Calculated properties

r²SCAN gives a Be atom occupying a Zr lattice site (Be_Zr) in monoclinic ZrO2 (space group P21/c) (μ_tot(q = -1) = 1 μB, μ_tot(q = -2) = 0 μB) (remark: it has rearranged away from the named sites; one charge is never the lowest (negative U); such energies were too low in their lab check) a vertical luminescence energy for conduction-band electron capture, initial defect charge -1 of 2.62 eV.

r²SCAN gives a F atom occupying a C lattice site next to a C-on-Si antisite (F_C–C_Si) in 4H-SiC (Si at the h site, C at the k site, total moment 0 μB for q = +3 and 1 μB for q = +2, metastable geometry for q = +3) (remark: such energies were too low in their lab check) a vertical luminescence energy for conduction-band electron capture, initial defect charge +3 of 1.82 eV, a vertical optical ionization energy, electron to the conduction band, initial charge state +2 of 2.48 eV, an E_em for hole capture at q = +2 (vertical, if radiative) of 0.13 eV and an E_abs for hole photoemission to the valence band from q = +3 (vertical) of 0.79 eV.

HSE predicts that Mn on Al's site in wurtzite AlN (space group P63mc) (net spin 2 μB at charge +2 and 3 μB at charge +1) (remark: such energies were too low in their lab check) has a vertical luminescence energy for conduction-band electron capture, initial defect charge +2 of 3.98 eV and an E_abs for hole photoemission to the valence band from q = +2 (vertical) of 1.61 eV.

HSE gives a Ta atom occupying a Hf lattice site next to a N atom occupying an O lattice site (Ta_Hf–N_O) in monoclinic HfO2 (O site with 4 Hf ligands, mean bond length 2.20 Å, net spin moment 1 μB when the charge is +1 and 0 μB when it is 0, metastable geometry at charge +1) (remark: one charge is never the lowest (negative U); such energies were too low in their lab check) a vertical luminescence energy for conduction-band electron capture, initial defect charge +1 of 3.21 eV and a vertical optical ionization energy, electron to the conduction band, initial charge state 0 of 5.65 eV.

HSE gives a substitutional Sn impurity next to a substitutional S impurity (Sn_Ge–S_Ge) in Ge (μ_tot(q = +2) = 0 μB, μ_tot(q = +1) = 1 μB) (remark: such energies were too low in their lab check) a vertical luminescence energy for conduction-band electron capture, initial defect charge +2 of 0.43 eV, a vertical optical ionization energy, electron to the conduction band, initial charge state +1 of 0.50 eV, an E_em for hole capture at q = +1 (vertical, if radiative) of 0.29 eV and an E_abs for hole photoemission to the valence band from q = +2 (vertical) of 0.36 eV.

HSE gives Ga on Si's site next to Se on Si's site in diamond cubic Si (space group Fd-3m) (net spin 0 μB at charge +1 and 1 μB at charge 0) (remark: such energies were too low in their lab check) a vertical luminescence energy for conduction-band electron capture, initial defect charge +1 of 0.14 eV, a vertical optical ionization energy, electron to the conduction band, initial charge state 0 of 0.22 eV, an E_em for hole capture at q = 0 (vertical, if radiative) of 0.92 eV and an E_abs for hole photoemission to the valence band from q = +1 (vertical) of 1.00 eV.

HISS gives a Tc atom occupying an Al lattice site (Tc_Al) in alpha-Al2O3 (space group R-3c) (μ_tot(q = 0) = 2 μB, μ_tot(q = -1) = 1 μB) (remark: such values missed their lab check) a vertical luminescence energy for conduction-band electron capture, initial defect charge 0 of 2.23 eV, a vertical optical ionization energy, electron to the conduction band, initial charge state -1 of 4.51 eV, an E_em for hole capture at q = -1 (vertical, if radiative) of 4.94 eV and an E_abs for hole photoemission to the valence band from q = 0 (vertical) of 7.21 eV.

HISS gives Co on Ga's site in beta-Ga2O3 (space group C2/m) (on the Ga site with 6 O neighbours at a mean 2.00 Å, net spin 0 μB at charge 0 and 1 μB at charge -1, in a metastable form at charge -1) (remark: the spin is unsure; a lower electronic state was found; the host also self-traps holes; such values missed their lab check) an E_em for hole capture at q = -1 (vertical, if radiative) of 2.03 eV and an E_abs for hole photoemission to the valence band from q = 0 (vertical) of 5.07 eV.